DFT results

Q: What does r²SCAN give for an In atom (bonded to 5 O; 3.09 Å from the defect) at interstitial H (charge -1; as H on metal; nearest metals In at 1.7 Å, In at 3.1 Å, In at 3.1 Å, In at 3.2 Å and In at 3.5 Å) in amorphous In2O3 (remark: not checked against measurements; a learned potential made the glass; usually not the lowest form at this charge; includes a lasting rearrangement of the glass; without the cell's charged background, about 0.2 eV higher per unit of positive charge; with the core hole its sign may differ)?
A: The initial-state In 1s core-level shift (CLS) from the mean In binding energy in the defect-free film is -0.04 eV and the initial-state In 1s core-level binding energy shift relative to the same atom in the defect-free structure is 0.04 eV.

Task: estimate the r²SCAN result for an In atom (neighbours O at 2.05, 2.09, 2.15 and 2.18 Å; H at 1.81 Å; nearest metal Zn at 3.08 Å; 1.81 Å from the defect) at interstitial H (charge -1; as H on metal; nearest metals In at 1.8 Å, In at 1.9 Å, In at 3.1 Å, In at 3.3 Å and Ga at 3.4 Å) in amorphous In-Ga-Zn-O (In:Ga:Zn = 3:1:1) (remark: not checked against measurements; a learned potential made the glass; usually not the lowest form at this charge; without the cell's charged background, about 0.2 eV higher per unit of positive charge; with the core hole its sign may differ).
Answer: initial-state In 1s core-level shift (CLS) from the mean In binding energy in the defect-free film -0.15 eV and initial-state In 1s core-level binding energy shift relative to the same atom in the defect-free structure -0.09 eV